Computed values

[RPBE] Mn transport along the Σ11 (113)/[1-10] symmetric tilt grain boundary in face-centred cubic Ir (remark: the same calculation in r2SCAN missed its lab check): segregation energy referenced to the solute's lowest-energy site in bulk Ir (negative values favor segregation) = -0.07 eV